HSE06 gives the (100) facet of orthorhombic Ti2MoAl3 intermetallic (Cmmm) (thickness t = 4.1 Å) a theoretical band gap of 0.00 eV.
SevenNet-l3i5 (machine-learned potential) gives the (010) facet of monoclinic Ca3Pd4Sn2 intermetallic (C2/m) (thickness t = 9.0 Å) a surface energy of 0.70 J/m2.
r2SCAN gives niobium substituting for tin (Nb_Sn) in trigonal Ba3MnSn2O9 (barium manganese tin oxide) (P-3m1) (1-in-4 replacement) a theoretical widest gap near the Fermi level of 1.148 eV and a theoretical gap between filled and empty levels of 0.000 eV.
r²SCAN+SOC gives a neutral nitrogen vacancy (V_N) (next to 3 Ge and 1 Hf) in rhombohedral HfGe5N8 (R-3m) (supercell of 28 atoms) a theoretical widest gap near the Fermi level of 1.067 eV and a theoretical gap between filled and empty levels of 0.000 eV.
PBEsol gives the (10-10) facet of rhombohedral AlNbC2 (aluminum niobium carbide) (R-3m) (thickness t = 9.0 Å) a work function of 4.49 eV.
HSE06 gives a neutral sulfur interstitial (S_i) in monoclinic K2AgVS4 (potassium silver vanadium sulfide) (C2/c) (vs. pure elements, 32 atoms/cell) a formation energy of 0.92 eV.
SOGGA gives Rh2CoRu5Ni4 (Cm) a density of states within about 0.4 eV of the Fermi level of 1.434 states/eV per atom, a spin polarisation near the Fermi level of -6.60 % and a largest spin moment on one atom of 1.456 μB.
r2SCAN gives monoclinic HfTi5Rh8In2 intermetallic (P2/m) (remark: doubtful: the cell and its end members may not have kept one structure) an energy of mixing from Hf3Rh4In and Ti3Rh4In in the R-3m structure of 12.69 meV/atom.
r2SCAN gives wurtzite InAs a shear modulus (Hill average) of 28.39 GPa, a Young's modulus (Hill average) of 73.15 GPa, an elastic constant C11 of 99.24 GPa, an elastic constant C12 of 42.06 GPa, an elastic constant C13 of 29.97 GPa and an elastic constant C33 of 115.3 GPa. Measurements on InAs (F-43m) find a shear modulus of 30.5 GPa (isotropic average) and a Young's modulus of 76 GPa (polycrystal).
PBEsol gives rhombohedral Nb2Si25C27 (R3m) (large pair separation) an interaction energy of the pair (negative for attraction) of -0.032 eV.
r2SCAN gives the (100) facet of monoclinic In6GaSn2 intermetallic (C2/m) (thickness t = 6.2 Å) a surface energy of 0.37 J/m2.
r²SCAN+D3(BJ)-ATM predicts that tellurium substituting for antimony (Te_Sb) (next to 3 Al and 1 Ga) in orthorhombic GaAl3Sb4 (gallium aluminum antimonide) (Pmm2) (1-in-16 replacement) has a substitution energy of 0.69 eV.